formula; space group; case; method; remark; result
B₅P₂AsSb₂; No. 160; -; optB88-vdW; -; "computed maximum gap around the Fermi energy 0.495 eV; computed electronic gap between occupied and empty levels 0.495 eV"
SrScCuTe₃ (010); No. 11; 4.2 Å film; r²SCAN; -; ionization potential (IP) 5.34 eV
GdCoC₂; No. 9; -; r²SCAN; -; "density of states within about 0.4 eV of the Fermi energy 0.296 states/eV per atom; spin polarisation in the vicinity of the Fermi level 20.93 %; largest local magnetic moment (spin contribution) 7.017 μ_B"
Zr₂TiPt₄Si₄; No. 71; -; r²SCAN; -; V/N 16.0 Å³/atom
cubic dititanium carbide; -; C-site S (SC), 25% S; r²SCAN; -; "a-axis lattice constant 8.798 Å; average nearest-neighbor distance at the 6-coordinate dopant site 2.311 Å; relative change in volume per atom 5.967 %"
TiMo₃Se₆Te₂; No. 44; Se-site As (AsSe) (next to 3 Mo), 1 in 12; HSE06+D3(BJ); -; substitution energy 1.63 eV
Ta2AuAl; P4/mmm; -; PBEsol; without LO-TO splitting; highest phonon wavenumber at q = 0 (without LO–TO splitting) 353 1/cm
fcc aluminium; -; -; r2SCAN+SOC; -; density of states within about 0.4 eV of the Fermi energy 0.357 states/eV per atom
BaMnS2O8; R-3; neutral Mn interstitial, 36-atom cell; AK13; -; "total spin moment per cell 20 μ_B; largest local magnetic moment (spin contribution) 4.697 μ_B"
BaScCuTe₃; No. 63; neutral interstitial Sc (Scᵢ), 36-atom cell, from the pure elements; PBEsol; -; defect formation energy 1.63 eV
Ti6GaN; -; (11-20) film, about 12 Å thick (on the ordered crystal's own axes), with Hf for the outermost Ti; HSE06; -; work function φ 3.57 eV
MgHf2In3; Cmmm; -; HSE06; -; density of states within about 0.4 eV of the Fermi energy 0.299 states/eV per atom